Crystal, Space group, Case, Method, Remark, Result
tetragonal Cs₂TeCl₄I₂, I4/m, -, DFT (LDA), -, theoretical width of the largest electronic gap close to EF 1.712 eV; theoretical electronic gap between occupied and empty levels 1.712 eV
monoclinic CuYCaTe₃, P2₁/m, -, DFT (LDA), -, electron effective mass m* 0.36 m0
monoclinic Y₆AsSe₅(0 1 0) surface, C2/m, 18.1 Å thick layer, DFT-r2SCAN, -, D(E) averaged from about 0.2 eV below to about 0.2 eV above EF 0.451 states/eV per atom
PdTl2F6, P-3m1, -, SevenNet-l3i5 (machine-learned potential), -, minimum optical phonon frequency ω_min at the Γ point (imaginary modes negative) 29.34 cm^-1
orthorhombic GaZnAuTi, Pmmm, "neutral antisite gallium on the gold sublattice (Ga_{Au}), 32-atom supercell", DFT (LDA), -, D(E) averaged from about 0.4 eV below to about 0.4 eV above EF 0.573 states/eV per atom
trigonal Cu₄Ag₅, P31m, -, r²SCAN+D3(BJ), -, formation energy per atom 0.13 eV per atom
orthorhombic SnPd₄(1 0 0) surface, Fdd2, 7.2 Å thick layer, DFT-HSE06, doubtful: it includes the strain energy of another functional's geometry, E_surf 1.02 J m⁻²
cubic InAuZrMg, F4̄3m, -, DFT-PBEsol, -, average volume per atom 19.8 Å³ per atom
monoclinic SiTeI, C2/m, -, HSE06+D3(BJ), -, formation energy per atom -0.35 eV per atom
monoclinic ordered Mg₀.₂₅Zn₀.₇₅S₀.₂₅Se₀.₇₅(0 1 0) surface, Cm, 10.0 Å thick layer, r²SCAN+D4, -, E_surf 0.54 J m⁻²
orthorhombic Ni₃V₂, Cmcm, -, DFT-PBEsol, -, total magnetic moment per atom 0.25 μB/atom
trigonal Ca₂BaBr₆(112̄0) surface, P3̄1m, 3.7 Å thick layer, DFT-PBEsol, -, theoretical Eg^dir 4.260 eV